Calculated properties

Q: What does DFT (r2SCAN) give for tetragonal ZrPd₅Ge in P4/mmm, tetragonal?
A: The absorption cross section per unit volume of a small sphere in water from 400 to 700 nm is 11 μm²/μm³ and the absorption cross section per unit volume of a small sphere in water from 700 to 1350 nm is 2.6 μm²/μm³.

Q: What does DFT (r2SCAN) give for rhombohedral Y₃Rh₇Pt₂ in R3̄m, rhombohedral?
A: The absorption cross section per unit volume of a small sphere in water from 400 to 700 nm is 13 μm²/μm³ and the absorption cross section per unit volume of a small sphere in water from 700 to 1350 nm is 3.3 μm²/μm³.

Task: estimate the DFT (r2SCAN) result for tetragonal SrNb₇O₉ in P4/mmm, tetragonal.
Answer: absorption cross section per unit volume of a small sphere in water from 400 to 700 nm 19 μm²/μm³ and absorption cross section per unit volume of a small sphere in water from 700 to 1350 nm 6.3 μm²/μm³

Task: estimate the DFT (r2SCAN) result for tetragonal ScZr₂Si₂ in P4/mbm, tetragonal.
Answer: absorption cross section per unit volume of a small sphere in water from 400 to 700 nm 14 μm²/μm³ and absorption cross section per unit volume of a small sphere in water from 700 to 1350 nm 5.3 μm²/μm³